HSE06 hybrid DFT run on Mg2SnGeN4 (Pmn21, no. 31), (010) facet, top layer Mg2N2, then SnGeN, from the bulk band edges finished: valence band maximum below the vacuum level = 5.52 eV
HSE06 hybrid DFT run on Ca3NiMnO6 (R-3c), (10-11) surface, ending in Ca over O, from the bulk band edges finished: valence band maximum below the vacuum level = 5.35 eV
HSE06 hybrid DFT run on Na3HoCl6 (P21/c, no. 14), (10-1) facet, top layer Cl, then Cl, from the bulk band edges (remark: 4f levels left out) finished: valence band maximum below the vacuum level = 8.84 eV
HSE06 hybrid DFT run on Tm2ZnS4 (Pnma), (001) surface, ending in Zn over half a plane of S, S and 4 Tm, from the bulk band edges (remark: 4f levels left out) finished: valence band maximum below the vacuum level = 6.67 eV
HSE06 hybrid DFT run on NiTi2O5 (Cmcm, no. 63), (001) facet, top layer O, then TiO, from the bulk band edges finished: valence band maximum below the vacuum level = 6.90 eV
r2SCAN+rVV10 run on CdI2-type MgI2 (P-3m1), (10-11) surface, ending in I over Mg, from the bulk band edges finished: valence band maximum below the vacuum level = 7.12 eV
HSE06 hybrid DFT run on In3AlO6 (R-3, no. 148), (10-11) facet, top layer a half-occupied layer of In, then O and O, from the bulk band edges finished: valence band maximum below the vacuum level = 6.93 eV
HSE06 hybrid DFT run on monoclinic nickel diphosphide, (001) facet, top layer P, then Ni, from the bulk band edges finished: valence band maximum below the vacuum level = 5.89 eV